Simulation summary

Task: estimate the DFT (r2SCAN) result for Bi$_2$CuIrO$_8$ [#65].
Answer: mean phonon frequency (Bi) 130 cm-1, mean phonon frequency (Cu) 184 cm-1, mean phonon frequency (Ir) 188 cm-1 and mean phonon frequency (O) 389 cm-1

Task: estimate the r2SCAN+U result for CrSbO$_5$ [#15].
Answer: mean phonon frequency (Cr) 405 cm-1, mean phonon frequency (Sb) 219 cm-1 and mean phonon frequency (O) 449 cm-1